wurtzite AlN in P63mc, C on N's site next to Ge on Al's site, charge +1, spin 1/2, about Cs symmetry, nucleus: N with 4 Al at 1.88 to 1.93 Å, 3.09 Å from the atom with the most spin by r2SCAN on HSE06 geometries → ¹⁴N nuclear quadrupole coupling constant 0.48 MHz, integrated spin magnetization in the atom's Voronoi volume 0.063 electrons